Crystal, Case, Functional, Remark, lg(k/s⁻¹) per bond from Eyring theory at 80 °C and c(etchant) = 1 mol/L
the aqueous cleavage of the Si-Ge bond of Si(OH)3-Ge(SiH3)3 (a cluster model of SiGe) by HF2⁻, "3 further explicit waters, etchant at 1 mol/L, associative path", r2SCAN-D4/SMD//B3LYP-D4, this method missed its lab check; the change with temperature is unreliable; ωB97M-V's barriers for Ge and SiGe are far above those from measured etch rates, 5.5
the aqueous cleavage of the Cd-S bond of Cd(OH)(H2O)2-SH (a cluster model of CdS) by OH⁻, "3 further explicit waters, etchant at 1 mol/L, hydrolysis", r2SCAN-D4/SMD//B3LYP-D4, "this method missed its lab check; the change with temperature is unreliable; the metal has fewer neighbors than in many solids, so may react far more easily than its film; the metal may hold too few waters; ωB97M-V's barriers on metals are below measured ones", 3.8